Calculated properties

[MACE-MPA-0 (machine-learned potential)] hexagonal BaPb5 [P6/mmm]: shear modulus (Hill average) = 11.35 GPa, Young's modulus (Hill average) = 30.11 GPa, elastic constant C11 = 54.10 GPa, elastic constant C12 = 38.71 GPa, elastic constant C13 = 11.35 GPa, elastic constant C33 = 41.50 GPa
[SevenNet-l3i5 (machine-learned potential)] MnSiN2 [R-3m] (remark: not the ground state; doubtful: it relaxed to a cell whose proportions differ from the given one's by over 8%): shear modulus (Hill average) = 55.97 GPa, Young's modulus (Hill average) = 149.6 GPa, elastic constant C11 = 164.7 GPa, elastic constant C12 = 79.99 GPa, elastic constant C13 = 142.6 GPa, elastic constant C33 = 587.7 GPa
[SevenNet-0 (machine-learned potential)] orthorhombic ordered Sr0.5Ca1.5IrAgN [Fmmm]: shear modulus (Hill average) = 22.53 GPa, Young's modulus (Hill average) = 59.90 GPa, Poisson's ratio (Hill average) = 0.329, longitudinal speed of sound in a polycrystal = 3.662 km/s, transverse speed of sound in a polycrystal = 1.848 km/s, elastic Debye temperature = 223.4 K
[PET-OMat-S (machine-learned potential)] CoNiRhSe4 [Cm]: shear modulus (Hill average) = 30.14 GPa, Young's modulus (Hill average) = 80.89 GPa, Poisson's ratio (Hill average) = 0.342, longitudinal speed of sound in a polycrystal = 4.116 km/s, transverse speed of sound in a polycrystal = 2.018 km/s, elastic Debye temperature = 261.4 K
[r2SCAN] hexagonal chromium diarsenide [P-6m2]: shear modulus (Hill average) = 51.61 GPa, Young's modulus (Hill average) = 133.5 GPa, elastic constant C11 = 141.0 GPa, elastic constant C12 = 81.20 GPa, elastic constant C13 = 61.55 GPa, elastic constant C33 = 318.8 GPa
[MACE-MPA-0+D3(BJ) (machine-learned potential)] rhombohedral ordered Mg0.5Cd0.5S0.75Te0.25 [R3m]: shear modulus (Hill average) = 12.15 GPa, Young's modulus (Hill average) = 33.66 GPa, elastic constant C11 = 70.35 GPa, elastic constant C12 = 38.54 GPa, elastic constant C13 = 35.11 GPa, elastic constant C33 = 82.70 GPa
[PET-MAD-S 1.6 (machine-learned potential)] monoclinic Cd3AlGa2Bi3Te3 [Cc]: shear modulus (Hill average) = 18.93 GPa, Young's modulus (Hill average) = 48.97 GPa, highest zone-centre vibration of the computed cell = 288.4 cm⁻¹, energy relative to the Cm order with 67% unlike pairs = -0.349 meV/atom, Poisson's ratio (Hill average) = 0.294, longitudinal speed of sound in a polycrystal = 3.229 km/s
[MACE-MPA-0 (machine-learned potential)] tetragonal ordered W0.6Mo0.4Ru [P4/mmm]: shear modulus (Hill average) = 110.5 GPa, Young's modulus (Hill average) = 292.5 GPa, elastic constant C11 = 476.0 GPa, elastic constant C12 = 153.6 GPa, elastic constant C13 = 208.2 GPa, elastic constant C33 = 399.6 GPa
[r2SCAN+rVV10] trigonal HfReS2Se2 [P-3m1] (remark: doubtful): shear modulus (Hill average) = 17.05 GPa, Young's modulus (Hill average) = 31.78 GPa, elastic constant C11 = 35.09 GPa, elastic constant C12 = -4.78 GPa, elastic constant C13 = -4.17 GPa, elastic constant C33 = 40.21 GPa
[PBEsol] trigonal ZnCd5S2Te4 [P3m1]: shear modulus (Hill average) = 15.22 GPa, Young's modulus (Hill average) = 41.23 GPa, elastic constant C11 = 67.44 GPa, elastic constant C12 = 37.53 GPa, elastic constant C13 = 33.32 GPa
[r2SCAN] hexagonal manganese carbodiimide [P63/mmc] (remark: not the ground state): shear modulus (Hill average) = 29.67 GPa, Young's modulus (Hill average) = 81.45 GPa, elastic constant C11 = 138.4 GPa, elastic constant C12 = 57.42 GPa, elastic constant C13 = 78.41 GPa, elastic constant C33 = 341.9 GPa
[PET-OMAD-S (machine-learned potential)] tetragonal ordered Sr0.5Ca0.5S2 [P4/nbm]: shear modulus (Hill average) = 33.64 GPa, Young's modulus (Hill average) = 84.00 GPa, elastic constant C11 = 92.48 GPa, elastic constant C12 = 54.59 GPa, elastic constant C13 = 28.18 GPa, elastic constant C33 = 96.71 GPa
[PET-OMAD-S (machine-learned potential)] Hf2O [P-3m1]: shear modulus (Hill average) = 88.43 GPa, Young's modulus (Hill average) = 225.3 GPa, elastic constant C11 = 283.2 GPa, elastic constant C12 = 92.04 GPa, elastic constant C13 = 118.9 GPa, elastic constant C33 = 267.2 GPa
[SevenNet-l3i5 (machine-learned potential)] trigonal Cs2RhF6 [P-3m1]: shear modulus (Hill average) = 6.11 GPa, Young's modulus (Hill average) = 16.20 GPa, elastic constant C11 = 31.62 GPa, elastic constant C12 = 14.27 GPa, elastic constant C13 = 8.81 GPa, elastic constant C33 = 19.24 GPa
[SevenNet-l3i5 (machine-learned potential)] tetragonal ordered Zr0.5Ti0.5NiGe2 [P4mm]: shear modulus (Hill average) = 54.81 GPa, Young's modulus (Hill average) = 143.6 GPa, elastic constant C11 = 189.8 GPa, elastic constant C12 = 98.79 GPa, elastic constant C13 = 91.63 GPa, elastic constant C33 = 187.8 GPa
[Stillinger-Weber (force field)] Zn6SSe4Te [P3m1]: shear modulus (Hill average) = 33.23 GPa, Young's modulus (Hill average) = 87.55 GPa, elastic constant C11 = 138.4 GPa, elastic constant C12 = 65.21 GPa, elastic constant C13 = 50.22 GPa, elastic constant C33 = 116.3 GPa
[r2SCAN] tetragonal K2MgCl2I2 [I4/mmm], at 1.5 GPa: shear modulus (Hill average) = 13.44 GPa, Young's modulus (Hill average) = 34.79 GPa, elastic constant C11 = 53.70 GPa, elastic constant C12 = 22.00 GPa, elastic constant C13 = 14.06 GPa
[MACE-MPA-0+D3(BJ) (machine-learned potential)] trigonal VHf2Pt2S10 [P-3m1]: shear modulus (Hill average) = 28.72 GPa, Young's modulus (Hill average) = 71.16 GPa, elastic constant C11 = 149.8 GPa, elastic constant C12 = 41.54 GPa, elastic constant C13 = 17.48 GPa, elastic constant C33 = 41.62 GPa
[PET-OMAD-S (machine-learned potential)] Ag2Sc2Te3Se [Pc]: shear modulus (Hill average) = 4.81 GPa, Young's modulus (Hill average) = 13.80 GPa, Poisson's ratio (Hill average) = 0.433, longitudinal speed of sound in a polycrystal = 2.820 km/s, transverse speed of sound in a polycrystal = 0.967 km/s, elastic Debye temperature = 104.3 K
[CHGNet 0.3.0 (machine-learned potential)] Ti2W3O12 [Pbcn]: shear modulus (Hill average) = 9.38 GPa, Young's modulus (Hill average) = 23.16 GPa, Poisson's ratio (Hill average) = 0.235, longitudinal speed of sound in a polycrystal = 2.409 km/s, transverse speed of sound in a polycrystal = 1.419 km/s, elastic Debye temperature = 180.0 K
[PET-MAD-S 1.6 (machine-learned potential)] orthorhombic Sc7Ge2Te2 [Imm2]: shear modulus (Hill average) = 40.05 GPa, Young's modulus (Hill average) = 101.4 GPa, Poisson's ratio (Hill average) = 0.266, longitudinal speed of sound in a polycrystal = 5.103 km/s, transverse speed of sound in a polycrystal = 2.880 km/s, elastic Debye temperature = 338.6 K
[MACE-MPA-0 (machine-learned potential)] cubic NaScTa2O6 [Fm-3m]: shear modulus (Hill average) = 61.30 GPa, Young's modulus (Hill average) = 167.4 GPa, elastic constant C11 = 434.1 GPa, elastic constant C12 = 93.70 GPa, elastic constant C44 = 25.80 GPa, Poisson's ratio (Hill average) = 0.365
[PET-OMAD-S+D3(BJ) (machine-learned potential)] tetragonal BiSF [P4/nmm]: shear modulus (Hill average) = 40.02 GPa, Young's modulus (Hill average) = 106.7 GPa, elastic constant C11 = 154.7 GPa, elastic constant C12 = 83.74 GPa, elastic constant C13 = 78.03 GPa, elastic constant C33 = 171.1 GPa
[PET-OMat-S (machine-learned potential)] tetragonal Mo4V [I4/m]: shear modulus (Hill average) = 99.49 GPa, Young's modulus (Hill average) = 262.1 GPa, elastic constant C11 = 382.6 GPa, elastic constant C12 = 186.5 GPa, elastic constant C13 = 148.1 GPa, elastic constant C33 = 420.0 GPa
[PBEsol] trigonal Ta4Mo2C3 [P3m1], in the Ta4Cr2C3 lattice: shear modulus (Hill average) = 182.4 GPa, Young's modulus (Hill average) = 469.5 GPa, elastic constant C11 = 625.0 GPa, elastic constant C12 = 212.3 GPa, elastic constant C13 = 242.8 GPa, elastic constant C33 = 662.3 GPa
[SevenNet-l3i5 (machine-learned potential)] tetragonal BaNiPb3 [I4mm]: shear modulus (Hill average) = 10.36 GPa, Young's modulus (Hill average) = 28.99 GPa, elastic constant C11 = 69.24 GPa, elastic constant C12 = 35.40 GPa, elastic constant C13 = 39.00 GPa, elastic constant C33 = 64.38 GPa
[r2SCAN] tetragonal ordered Sn0.5Ge0.5O2 [I-4m2]: shear modulus (Hill average) = 69.37 GPa, Young's modulus (Hill average) = 184.3 GPa, elastic constant C11 = 319.4 GPa, elastic constant C12 = 93.03 GPa, elastic constant C13 = 134.3 GPa
[PET-MAD-S 1.6+D3(BJ) (machine-learned potential)] ZrTiSnS6 [R3]: shear modulus (Hill average) = 23.17 GPa, Young's modulus (Hill average) = 57.38 GPa, elastic constant C11 = 125.8 GPa, elastic constant C12 = 28.64 GPa, elastic constant C13 = 12.90 GPa, elastic constant C33 = 34.57 GPa
[PET-OMat-S (machine-learned potential)] monoclinic RbKCuP [P21/m]: shear modulus (Hill average) = 10.61 GPa, Young's modulus (Hill average) = 27.12 GPa, Poisson's ratio (Hill average) = 0.278, longitudinal speed of sound in a polycrystal = 3.286 km/s, transverse speed of sound in a polycrystal = 1.821 km/s, elastic Debye temperature = 197.9 K
[EAM (force field)] tetragonal TaWCo6 [I4mm]: shear modulus (Hill average) = 49.49 GPa, Young's modulus (Hill average) = 137.7 GPa, elastic constant C11 = 223.3 GPa, elastic constant C12 = 209.3 GPa, elastic constant C13 = 196.8 GPa, elastic constant C33 = 241.7 GPa
[PBEsol] monoclinic BeSnPSb [Cc]: shear modulus (Hill average) = 39.45 GPa, Young's modulus (Hill average) = 98.03 GPa, Poisson's ratio (Hill average) = 0.242, longitudinal speed of sound in a polycrystal = 4.804 km/s, transverse speed of sound in a polycrystal = 2.801 km/s, elastic Debye temperature = 324.6 K
[EAM (force field)] cubic CoCu3 [Pm-3m]: shear modulus (Hill average) = 55.85 GPa, Young's modulus (Hill average) = 146.5 GPa, elastic constant C11 = 167.8 GPa, elastic constant C12 = 110.3 GPa, elastic constant C44 = 86.95 GPa, Poisson's ratio (Hill average) = 0.311